When the (311) surface plane of alpha-Po (6.0 Å thin film) is calculated with optPBE-vdW, the computed band gap is 0.00 eV. Experimentally, bulk Po (Pm-3m) has a band gap of 0 eV (metallic, no gap).

We ran rMS-RPBEl on the (001) surface plane of PtSbTe (P213) (9.8 Å thin film) and found that its computed band gap is 0.00 eV.

When Ti2Mo2Ru (I4/mmm) is calculated with HSE12s, the computed band gap is 0.00 eV.

We ran HSE06 hybrid DFT on FeCoPd4Ni5 (Cm) and found that its computed band gap is 0.00 eV.

When the (001) surface of In2VO5 (Cmcm) (10.3 Å film) is calculated with MVS, the computed band gap is 0.38 eV.

We ran HSE06 hybrid DFT on the (101) surface plane of Sr2PdGa10 (I4/mmm) (12.9 Å thin film) and found that its computed band gap is 0.00 eV.

We ran HSE06+D3 on an ultrathin sheet of ScBiSb2Se6 (Cm) (1 ML) and found that its computed band gap is 1.36 eV.

We ran rMS-RPBEl on the (110) surface of Ti2NbRh3 (P4/mmm) (4.1 Å film) and found that its computed band gap is 0.00 eV.

When a sheet of NpI3 (Cmcm) (1 layer) is calculated with r2SCAN+D3(BJ), the computed band gap is 1.39 eV.

When Zr2GaC (P63/mmc) is calculated with r2SCAN meta-GGA, the computed band gap is 0.00 eV.

When the (100) surface plane of SrRuIrSi2 (I-4m2) (12.5 Å thin film) is calculated with HSE06 hybrid DFT, the computed band gap is 0.00 eV.

When the (001) surface plane of ScPtIn2 (Cmcm) (11.4 Å thin film) is calculated with HSE06 hybrid DFT, the computed band gap is 0.00 eV.

We ran HSEsol on Ti2CoIrRh2 (P2/c) and found that its computed band gap is 0.00 eV.

When the (101) surface plane of ordered TiIn0.8Al0.2 (P4/mmm) (8.7 Å thin film) is calculated with HSE12s, the computed band gap is 0.00 eV.

When the (101) surface plane of La3Ti2N6 (I4/mmm) (3.9 Å thin film) is calculated with HISS, the computed band gap is 0.00 eV.

When the (100) surface plane of NiCu2Al (I-4m2) (7.2 Å thin film) is calculated with DFT-LDA, the computed band gap is 0.00 eV.